Formula, Case, Functional, Remark, ΔBE(Al 2p3/2) vs. the substrate peak [eV]
bare AlN (10-10) substrate, "surface Al atom (bonded to 3 N, and to N of the adsorbate; level with the adsorbate-free surface's top heavy atom) beside intact adsorbed Hf(NMe2)4, surface coverage 0.59 nm⁻²", HSE06 ΔSCF on r²SCAN+rVV10 geometries, "its lab check passed, but had no case like this; partly dissociated, with a bond stretched by over 18%", 0.60